Y3PS2 (#12)
functional: GGA-PBEsol
computed band gap: 0.00 eV

(110) TiRhCoZn surface (#216), slab thickness = 10.4 Å
functional: LDA
computed band gap: 0.00 eV